DFT results

Task: estimate the MACE-MPA-0 (machine-learned potential) result for Pb2ZrTiO6 (space group Cm) (-1.5% biaxial strain in the (010) plane).
Answer: elastic strain energy 4.241 meV atom⁻¹ and half-trace of the in-plane stress tensor (compression negative) -3.131 GPa

Q: What does PET-MAD-S 1.6 (machine-learned potential) give for zinc-blende beryllium sulfide (-1% equibiaxial strain in (110))?
A: The elastic strain energy is 1.943 meV atom⁻¹ and the half-trace of the in-plane stress tensor (compression negative) is -2.231 GPa.